Mg_i in galena (PbS) (space group Fm-3m) was studied in r2SCAN+rVV10, where its Bader charge of the Mg atom in charge state +2 equals 1.66 e. Mg_Bi in Aurivillius-phase Ta2Bi2SrO9 (space group Cmc21) was studied in r2SCAN, where its Bader charge of the Mg atom in charge state +1 equals 1.77 e and its Bader charge of the Mg atom in charge state -1 equals 1.77 e.